DFT results

formula	space group	case	theory	result
IrRuO4	I4_1md	-	r²SCAN	electronic density of states near the Fermi level (within about 0.4 eV) 0.456 states/eV per atom
TiWHf2O8	C2	-	r²SCAN	electronic density of states near the Fermi level (within about 0.4 eV) 0.290 states/eV per atom; spin polarization near the Fermi level 83.93 %; maximum atom-resolved spin moment 0.884 Bohr magnetons
Cu3SbS4	Pmn21	Rh substituting for Cu (site 2 of 2), 1 in 12	GGA-PBEsol	electronic density of states near the Fermi level (within about 0.4 eV) 0.409 states/eV per atom
PtFeTi2	P4/mmm	tantalum substituting for titanium (TaTi), 1 in 16	SCAN+rVV10	electronic density of states near the Fermi level (within about 0.4 eV) 0.758 states/eV per atom
WNbTiN3	P3m1	neutral niobium-on-titanium antisite defect (NbTi), 24-atom cell	GAM	electronic density of states near the Fermi level (within about 0.4 eV) 0.192 states/eV per atom
Co7Ti4Ge6	Im-3m	gallium substituting for titanium (GaTi), 1 in 8	HSEsol	electronic density of states near the Fermi level (within about 0.4 eV) 0.528 states/eV per atom
Ca2Pd3NiAs4	P-4m2	neutral Ni interstitial, 30-atom cell	r²SCAN	electronic density of states near the Fermi level (within about 0.4 eV) 0.462 states/eV per atom
Ti2Se3	R-3	tin substituting for titanium (SnTi) (site 3 of 3), 6.25% Sn	mBEEF	electronic density of states near the Fermi level (within about 0.4 eV) 0.625 states/eV per atom
Ti6Si2C	P-62m	-	WC	electronic density of states near the Fermi level (within about 0.4 eV) 0.564 states/eV per atom
Bi2Ti6N	P-3m1	neutral hydrogen in an interstitial position (H_i), 27-atom cell	r²SCAN	electronic density of states near the Fermi level (within about 0.4 eV) 0.880 states/eV per atom
Sr2Ni4SnSb3	P-4m2	neutral Sb vacancy (4-fold site), 30-atom cell	r2SCAN-L	electronic density of states near the Fermi level (within about 0.4 eV) 0.667 states/eV per atom
SnNiSrGe2	I4mm	neutral tin-on-germanium antisite defect (SnGe), 25-atom cell	HISS	electronic density of states near the Fermi level (within about 0.4 eV) 0.282 states/eV per atom